Computed values

(101) surface of α-cristobalite SiO₂ with 4.9 Q³ silanols/nm², band of the symmetric N-C stretch of CH3 bonded to N (3 modes per cell) at the reacting site after the step Mg-O-H* + Hf(NMe2)4 → Mg-O-Hf(NMe2)3* + HNMe2 (earlier: MgCp2 binds at O-H and loses Cp as CpH, then H2O replaces the grafted group's Cp with OH, releasing CpH), lateral cell size 1.6 nm²
functional: r2SCAN+rVV10
remark: such values missed their lab check in r2SCAN+rVV10; the product may have lower forms
intensity-weighted band centre (harmonic): 959 cm-1
vibrational wavenumber in the harmonic approximation with hydrogen exchanged for deuterium: 831 cm-1